tetragonal NpSbSe (P4/nmm) | hybrid DFT (HSE06) | computed electronic band gap 0.00 eV
NiSbSn (R-3m) | PBEsol+DMFT | computed electronic band gap 0.00 eV
trigonal Ti2N2Te (P-3m1) | DFT (PBEsol) | computed electronic band gap 0.00 eV
Cd2Be4Se3Te3 (P3m1), +2.4% biaxial strain in the (0001) plane, other dimensions held | hybrid DFT (HSE06) | computed electronic band gap 1.38 eV
orthorhombic Hf2N2Se (Immm) | hybrid DFT (HSE06) | computed electronic band gap 2.90 eV
monoclinic intermetallic Co3CuAl4 (P2/m), ε_[001] = +3.6%, uniaxial | mBEEF | computed electronic band gap 0.00 eV
Au6In2Ag (C2/m) | WC | computed electronic band gap 0.00 eV
orthorhombic yttrium tantalum oxide (Y3TaO7) (Cmcm), under biaxial strain of -2% in the (010) plane | GLLB-SC | computed electronic band gap 5.89 eV
tetragonal zirconium tungsten germanide (Zr4WGe3) (I4/mcm) | hybrid DFT (HSE06) | computed electronic band gap 0.00 eV
orthorhombic BaSrPdAg3Ga4 (I2_12_12_1), ε_[001] = +1.5%, uniaxial | hybrid DFT (HSE06) | computed electronic band gap 0.00 eV
pyrite-type GeN2, (001) biaxial strain, ε_∥ = +1%, ε_⊥ = 0 | QSGW | computed electronic band gap 4.39 eV
triclinic C18H10Cl2 (P-1), P = 2 GPa | HSE06+D3 | computed electronic band gap 1.64 eV
Fe3Pd4Si (I4/mmm) | DFT (PBEsol) (remark: not the ground state) | computed electronic band gap 0.00 eV
orthorhombic ordered Sn0.5Ge0.5S0.25Se0.75 (Cmmm) | revTPSS | computed electronic band gap 0.00 eV
In2AlP2As (P3m1), +1.6% biaxial strain in the (0001) plane, other dimensions held | DFT (r2SCAN) | computed electronic band gap 0.94 eV
trigonal intermetallic AuPd2AgSn2 (P3m1) | hybrid DFT (HSE06) | computed electronic band gap 0.00 eV